{"formula": "Sb₂Se₂Te", "sg": "R3m", "case": "-3% [0001] uniaxial strain", "xc": "r2SCANh", "theoretical direct band gap [eV]": 0.576}